Computed values

With GW (G0W0@PBEsol), we obtain for InSc3O6 [No. 6] a computed band gap E_g of 4.2 eV. Calculations on cesium hexafluorotitanate(IV) (Cs2TiF6) [No. 164] (-1.5% biaxial strain in the (0001) plane) with PBE0 yield a computed band gap E_g of 7.9 eV. Calculations on YAlN2 [No. 166] with LDA yield a computed band gap E_g of 0.6 eV. With HSE06@PBE, we obtain for Ta2O5 [Pmm2] a computed band gap E_g of 3.8 eV. When Ta2O5 (phase not stated) is measured, the band gap is 3.85 eV (crystalline).